Crystal  Symmetry  Case  lab value  Theory  Remark  Result
MnGaSe2Br  P2/m  -  -  PBEsol  not the ground state  unit-cell edge length a 4.105 Å; b 3.644 Å; lattice parameter c 7.991 Å; density ρ 5.114 g/cc; average nearest-neighbour interatomic distance 2.545 Å; lattice angle β of the conventional cell 100.0 °
L12 Pt3Ag  -  -  a = 3.9 Å (AuCu3 I type (L1_2))  PBEsol  -  unit-cell edge length a 3.937 Å; density ρ 18.85 g/cc; average nearest-neighbour interatomic distance 2.784 Å
TaNb3C2N2  #139  -1.5% isotropic strain within the (001) plane  -  r2SCAN  -  unit-cell edge length a 4.372 Å; lattice parameter c 8.948 Å; density ρ 9.934 g/cc; average nearest-neighbour interatomic distance 2.186 Å; shortest Nb–neighbor distance in the first coordination shell 2.186 Å; longest Nb bond length in the first coordination shell 2.264 Å
Hf2SSeTe2  P3m1  P3m1 order with 40% unlike pairs  -  PBE+D3(BJ)  -  unit-cell edge length a 3.762 Å; lattice parameter c 12.63 Å; density ρ 7.758 g/cc; average nearest-neighbour interatomic distance 2.689 Å
MgHfO3  R3c  -  -  PBE  -  unit-cell edge length a 5.294 Å; lattice parameter c 14.30 Å; density ρ 7.195 g/cc; average nearest-neighbour interatomic distance 2.044 Å
SiGe3O8  Immm  at 3 GPa  -  PBEsol  -  unit-cell edge length a 5.663 Å; b 6.136 Å; lattice parameter c 6.156 Å; density ρ 5.806 g/cc; average nearest-neighbour interatomic distance 1.825 Å; shortest O–neighbor distance in the first coordination shell 1.784 Å
Ag2Nb3S6Te  Amm2  +3% biaxial strain in the (001) plane  -  r2SCAN  -  unit-cell edge length a 8.468 Å; b 10.27 Å; lattice parameter c 5.676 Å; density ρ 5.479 g/cc; average nearest-neighbour interatomic distance 2.521 Å; shortest Ag–neighbor distance in the first coordination shell 2.667 Å
LuGe2  #65  -  -  r2SCAN  -  unit-cell edge length a 3.876 Å; b 15.74 Å; lattice parameter c 3.943 Å; density ρ 8.841 g/cc; average nearest-neighbour interatomic distance 2.732 Å; shortest Ge–neighbor distance in the first coordination shell 2.520 Å
Ru2Co2CuAl3  #10  -  -  PBE  -  unit-cell edge length a 5.821 Å; b 2.953 Å; lattice parameter c 6.506 Å; density ρ 7.681 g/cc; average nearest-neighbour interatomic distance 2.513 Å; lattice angle β of the conventional cell 116.1 °
PbSnSeTe  #156  -  -  LDA  doubtful  unit-cell edge length a 4.059 Å
SrCaRu2O6  #121  uniaxial strain ∥ [110]: -1.5%  -  PBEsol  -  unit-cell edge length a 5.385 Å; lattice parameter c 7.906 Å; density ρ 6.169 g/cc; average nearest-neighbour interatomic distance 2.058 Å; shortest O–neighbor distance in the first coordination shell 1.950 Å; longest O bond length in the first coordination shell 1.977 Å
Y2ZnO4  #160  -3% isotropic strain within the (11-20) plane  -  PBE  -  unit-cell edge length a 3.607 Å; lattice parameter c 25.93 Å; density ρ 5.084 g/cc; average nearest-neighbour interatomic distance 2.096 Å; shortest Y–neighbor distance in the first coordination shell 2.120 Å; longest Y bond length in the first coordination shell 2.437 Å
NbSSe  #187  -1.5% isotropic strain within the (0001) plane  -  PBE+D3(BJ)  -  unit-cell edge length a 3.308 Å; lattice parameter c 23.89 Å; density ρ 5.983 g/cc; average nearest-neighbour interatomic distance 2.518 Å; shortest Se–neighbor distance in the first coordination shell 2.572 Å; longest Se bond length in the first coordination shell 2.573 Å
W2MoSi6  #21  uniaxial strain ∥ [100]: -1.5%  -  PBEsol  -  unit-cell edge length a 4.511 Å; b 7.954 Å; lattice parameter c 6.625 Å; density ρ 8.831 g/cc; average nearest-neighbour interatomic distance 2.559 Å; shortest Mo–neighbor distance in the first coordination shell 2.565 Å
Si5C4Ge  #82  -0.5% isotropic strain within the (001) plane  -  PBE  -  unit-cell edge length a 7.236 Å; lattice parameter c 4.640 Å; density ρ 3.570 g/cc; average nearest-neighbour interatomic distance 1.955 Å; shortest Ge–neighbor distance in the first coordination shell 2.266 Å; longest Ge bond length in the first coordination shell 2.266 Å
Zr2SeTe3  P3m1  +0.5% biaxial strain in the (0001) plane  -  rev-vdW-DF2  -  unit-cell edge length a 3.873 Å; lattice parameter c 13.54 Å; density ρ 6.085 g/cc; average nearest-neighbour interatomic distance 2.854 Å; shortest Zr–neighbor distance in the first coordination shell 2.716 Å; longest Zr bond length in the first coordination shell 2.957 Å